DFT results

HSE06 ΔSCF on r2SCAN geometries run on 4H-SiC [P63mc], As on Si's site next to interstitial H, 4H polytype, charge 0, on the Si site with 4 C at 1.88 to 1.89 Å, atom: C with 3 Si at 1.88 to 1.91 Å and 1 As at 1.93 Å, 1.9 Å from the defect (remark: such values missed their lab check) finished: core-level C 1s binding-energy shift (relative to the same site in the perfect crystal) = 0.53 eV, core-level C 1s binding-energy shift (relative to the mean over C's sites in the perfect crystal) = 0.51 eV
RPBE ΔSCF on r2SCAN+rVV10 geometries run on bare NiSi(010), in the setting Pnma, whose b is the shortest axis, C atom (in C10H10Ru; bonded to H, 2 C and Ru; one of 8 alike) of reacted RuCp2 (rearranged), coverage 0.89 per nm² (remark: not checked against measurements; the thin slab distorts; the surface is metastable, as it has a lower form; other products may be lower) finished: core-level C 1s binding-energy shift (relative to C bonded to H, 2 C and Ru in gaseous RuCp2, after adding the adsorbate-free surface's work function) = -0.13 eV
r2SCAN ΔSCF on r2SCAN+rVV10 geometries run on bare Mo(110), C atom (bonded to 3 H and C; one of 4 alike) of intact adsorbed Si(OEt)4, coverage 0.89 per nm² (remark: not checked against measurements; partly dissociated, with a bond stretched by over 18%; the hole is probably overscreened in this small cell; a charge-transfer final state, so the main line may lie higher) finished: core-level C 1s binding-energy shift (relative to C bonded to 3 H and C in gaseous Si(OEt)4, after adding the adsorbate-free surface's work function) = -0.08 eV, final-state (screening) part of the C 1s shift (relative to C bonded to 3 H and C in gaseous Si(OEt)4, after adding the adsorbate-free surface's work function) = -1.51 eV
PBEsol ΔSCF on r2SCAN+rVV10 geometries run on OH-terminated amorphous Al2O3 (7.2 OH nm⁻²), C atom (in CH3; bonded to 3 H, and to O of the surface) of reacted CH2 (turned into CH3 (with H from the slab, on O)), adsorption density 0.90 nm⁻² (remark: not checked against measurements; one small patch, and a learned potential made the glass; the surface is metastable, as it has a lower form; other products may be lower) finished: core-level C 1s binding-energy shift (relative to C bonded to 4 H in gaseous CH4) = 0.74 eV
PBEsol ΔSCF on r2SCAN+rVV10 geometries run on bare (111)-oriented iridium surface, C atom (in CH3; bonded to 3 H, and to Ir of the surface) of the adsorbed product of the step NMe2* → NMe* + CH3* (earlier: NMe2 is adsorbed alone), adsorption density 0.98 nm⁻² (remark: not checked against measurements; the product may have lower forms) finished: core-level C 1s binding-energy shift (relative to C bonded to 3 H and N in gaseous HNMe2, after adding the adsorbate-free surface's work function) = -2.92 eV
PBEsol ΔSCF on r2SCAN+rVV10 geometries run on bare a-InGaZnO4, C atom (in C4H10In; bonded to 3 H and C; one of 2 alike) of reacted InEt3 (split into C4H10In (on O) and C2H5 (on In)), adsorption density 0.86 nm⁻² (remark: not checked against measurements; one small patch, and a learned potential made the glass; other products may be lower) finished: core-level C 1s binding-energy shift (relative to C bonded to 3 H and C in gaseous InEt3) = 0.25 eV
HSE06 ΔSCF on r2SCAN+rVV10 geometries run on dehydrated a-SiO2 (strained, exposed Si sites, 1.4 free OH nm⁻²), C atom (in C3H8N; bonded to 3 H and N; one of 2 alike) of reacted Hf(NEtMe)4 (split into C6H16HfN2 (on O and Si) and 2 × C3H8N (on Si)), adsorption density 0.69 nm⁻² (remark: not checked against measurements; one small patch, and a learned potential made the glass; the surface is metastable, as it has a lower form; other products may be lower) finished: core-level C 1s binding-energy shift (relative to C bonded to 3 H and N in gaseous Hf(NEtMe)4) = 0.14 eV
HSE06 ΔSCF on r2SCAN+rVV10 geometries run on hydroxylated monoclinic HfO2(001) surface (7.6 bridging OH/nm²), C atom (in C9H24HfN3; bonded to 3 H and N; one of 3 alike) of the adsorbed product of the step O-H* + Hf(NEtMe)4 → O-Hf(NEtMe)3* + HNEtMe, adsorption density 0.95 nm⁻² (remark: not checked against measurements; the product may have lower forms) finished: core-level C 1s binding-energy shift (relative to C bonded to 3 H and N in gaseous Hf(NEtMe)4) = -0.60 eV
r2SCAN ΔSCF on r2SCAN+rVV10 geometries run on hydroxylated anatase TiO2(001) surface (4.7 terminal OH/nm²), C atom (in C6H6N; bonded to H and 2 C; one of 5 alike) of the adsorbed product of the step OH* + aniline → NHPh* + H2O, adsorption density 0.78 nm⁻² (remark: not checked against measurements; the real surface's full reconstruction is left out; the product may have lower forms) finished: core-level C 1s binding-energy shift (relative to C bonded to H and 2 C in gaseous aniline, 1.39 and 1.40 Å from its heavy neighbours) = -0.61 eV, initial-state part of the C 1s shift (relative to C bonded to H and 2 C in gaseous aniline, 1.39 and 1.40 Å from its heavy neighbours) = 0.78 eV, final-state (screening) part of the C 1s shift (relative to C bonded to H and 2 C in gaseous aniline, 1.39 and 1.40 Å from its heavy neighbours) = -1.39 eV
PBEsol ΔSCF on r2SCAN+rVV10 geometries run on bare GaAs(110), C atom (in C6H18HfN3; bonded to 3 H and N; one of 6 alike) of the adsorbed product of the step Hf(NMe2)4 → Hf(NMe2)3* + NMe2*, coverage 0.74 per nm² (remark: not checked against measurements; the product may have lower forms) finished: core-level C 1s binding-energy shift (relative to C bonded to 3 H and N in gaseous Hf(NMe2)4) = -0.41 eV
r2SCAN ΔSCF on r2SCAN+rVV10 geometries run on Ru(0001) with one fcc-bound H atom per top-layer Ru atom, C atom (bonded to O, and to Ru of the surface) of intact adsorbed CO, adsorption density 0.99 nm⁻² (remark: not checked against measurements) finished: core-level C 1s binding-energy shift (relative to C bonded to O in gaseous CO, after adding the adsorbate-free surface's work function) = -5.26 eV, initial-state part of the C 1s shift (relative to C bonded to O in gaseous CO, after adding the adsorbate-free surface's work function) = 0.65 eV, final-state (screening) part of the C 1s shift (relative to C bonded to O in gaseous CO, after adding the adsorbate-free surface's work function) = -5.91 eV
PBEsol ΔSCF on r2SCAN+rVV10 geometries run on Si(100)-(2×1) with two H atoms per dimer, one at each end, C atom (in C2H5O; bonded to 2 H, O and C) of reacted MeCHO (turned into C2H5O (with H from the slab, on Si)), adsorption density 0.85 nm⁻² (remark: not checked against measurements; other products may be lower) finished: core-level C 1s binding-energy shift (relative to C bonded to H, O and C in gaseous MeCHO) = -3.19 eV
RPBE ΔSCF on r2SCAN+rVV10 geometries run on clean RuAl(110) surface, C atom (in C10H9Ru; bonded to 2 C and Ru, and to Ru of the surface) of reacted RuCp2 (split into C10H9Ru (on Al and Ru) and H (on Ru)), adsorption density 1.00 nm⁻² (remark: not checked against measurements; other products may be lower) finished: core-level C 1s binding-energy shift (relative to C bonded to H, 2 C and Ru in gaseous RuCp2, after adding the adsorbate-free surface's work function) = -0.98 eV
RPBE ΔSCF on r2SCAN+rVV10 geometries run on bare (111)-oriented rhodium surface, C atom (bonded to H and 2 C, and to Rh of the surface; one of 5 alike) of intact adsorbed aniline, adsorption density 1.01 nm⁻² (remark: not checked against measurements) finished: core-level C 1s binding-energy shift (relative to C bonded to H and 2 C in gaseous aniline, 1.39 and 1.39 Å from its heavy neighbours, after adding the adsorbate-free surface's work function) = -0.29 eV
PBEsol ΔSCF on r2SCAN+rVV10 geometries run on β-Si3N4(0001) (6.0 NH2/nm², 6.0 NH/nm²), C atom (in C4H14HfN3; bonded to 3 H and N; one of 4 alike) of the adsorbed product of the step N-Hf(NMe2)3* + NH3 → N-Hf(NH2)(NMe2)2* + HNMe2 (earlier: Hf(NMe2)4 binds at N-H and loses NMe2 as HNMe2), adsorption density 0.67 nm⁻² (remark: not checked against measurements; the product may have lower forms) finished: core-level C 1s binding-energy shift (relative to C bonded to 3 H and N in gaseous Hf(NMe2)4) = -1.76 eV
PBEsol ΔSCF on r2SCAN+rVV10 geometries run on bare (110)-oriented tantalum surface, C atom (in CO; bonded to O, and to 3 Ta of the surface) of the adsorbed product of the step Ru(dmbd)(CO)3 → Ru(dmbd)(CO)2* + CO* (dmbd = 2,3-dimethylbutadiene), adsorption density 0.81 nm⁻² (remark: not checked against measurements; the product may have lower forms) finished: core-level C 1s binding-energy shift (relative to C bonded to O and Ru in gaseous Ru(dmbd)(CO)3, after adding the adsorbate-free surface's work function) = -3.66 eV